Crystal	Case	Theory	Remark	Result
Ne–As pair (neutral atoms, isolated)	lowest electronic state found, relative to the separated-atom limit	scalar-relativistic PBE0	not checked against measurements	interaction energy (0.15 Å apart) 10967.7 eV; interaction energy (0.2 Å apart) 6328.1 eV; interaction energy (0.25 Å apart) 4049.9 eV; interaction energy (0.3 Å apart) 2661.2 eV; interaction energy (0.35 Å apart) 1804.4 eV; interaction energy (0.4 Å apart) 1262.3 eV
gaseous CH2NHMe⁻	anion of: methylaminomethyl radical	ωB97M-V//ωB97X-D3(BJ)	more diffuse functions might bind the anion more; the ion is at best metastable	ground-state spin multiplicity 1
substitutional nitrogen impurity (N_O) in an amorphous oxide of In and Zn in the atomic ratio 1:5	O site originally coordinated by Zn (1.94 Å) and two In (2.09 and 2.25 Å)	DD-PBE0	a learned potential made the glass; not checked against measurements, and a related check on crystals missed; a single hole may be bound too weakly; one site in one model; may include the glass's own relaxation	transition level below conduction band (+1/0) 0.18 eV; transition level below conduction band (0/-1) 1.04 eV; transition level above valence band (+1/0) 2.66 eV; transition level above valence band (0/-1) 1.79 eV
diffusion of the Al vacancy along the metastable form of the Σ5 (310)[001] symmetric tilt grain boundary in θ-CuAl2	-	GGA-PBEsol	not checked against measurements; metastable, as the host can rebuild around the defect	segregation energy from the same defect in bulk CuAl2 (negative if bound) -1.09 eV
free-standing (111) slab of cubic (Fm-3m) ZrO2 with 3 cation layers	bare surfaces, constrained to its original symmetry	HSE06 on r²SCAN+rVV10 geometries	this method missed its lab check; keeps its phase only while its symmetry is held; the k-mesh can miss a band edge	ionisation energy (from the bulk band edge, mean of both faces) 7.80 eV
amorphous phase of InGaZnO4 (270 K/ps quench)	O atom (neighbours Zn at 1.89 Å (which has 4 O), Zn at 1.95 Å (5 O), In at 2.02 Å (5 O); 3.09 Å from the defect) at an O vacancy (charge +2; the missing O was bonded to 1 In, 1 Ga and 2 Zn; nearest metals In at 2.4 Å, Zn at 2.4 Å, Ga at 2.6 Å, Zn at 3.0 Å and Zn at 3.2 Å)	LAK ΔSCF on r²SCAN geometries	not checked against measurements; a learned potential made the glass; without the cell's charged background, about 0.2 eV higher per unit of positive charge	core-level O 1s binding-energy shift (relative to its element's mean in the defect-free film) -0.99 eV
AsH(SiH3) → As(SiH3) + H (gas phase)	-	ωB97M-V//ωB97X-D3(BJ)	not checked against measurements	bond dissociation energy at 0 K 2.92 eV
amorphous HfO2 surface with an OH density of 6.7 nm⁻²	reaction HfCl4 → HfCl3* + Cl* at a full inhibitor layer of trimethoxy(phenyl)silane (bound by SiPh(OMe)3 + H* → SiC8H11O2* + CH4O; 2.5 per nm²), simulation cell cross-section 1.19 nm²	ωB97M-V//r²SCAN+rVV10	not checked against measurements; one patch of a glass that a learned potential made	reaction energy (from the separated reactants to the adsorbed products) 0.13 eV